First-principles data

Within HSE06 on r²SCAN geometries, a Zn atom (bonded to 4 O; 3.58 Å from the defect) at interstitial H (charge -1; as a hydroxyl; nearest metals Zn at 2.5 Å, Zn at 2.5 Å, In at 2.6 Å, Ga at 2.7 Å and Ga at 2.9 Å) in low-density a-InGaZnO4 (ρ = 5.53 g/cm³) (remark: such values missed their lab check; a learned potential made the glass; metals trap two of the electrons, and in HSE06 such forms are almost never as stable as charge +1; the sign means little, as η is near 1) is found to have a ⁶⁷Zn quadrupole coupling C_Q (eQV_zz/h) of -18.4 MHz.
Within HSE06 on r²SCAN geometries, a Zn atom (bonded to 4 O; 3.65 Å from the defect) at interstitial H (charge +1; as a hydroxyl; nearest metals Zn at 2.4 Å, Zn at 2.6 Å, Zn at 2.9 Å, In at 2.9 Å and In at 3.4 Å) in a-In–Ga–Zn–O with cation ratio In:Ga:Zn = 1:1:2 (remark: such values missed their lab check; a learned potential made the glass) is found to have a ⁶⁷Zn quadrupole coupling C_Q (eQV_zz/h) of 17.8 MHz.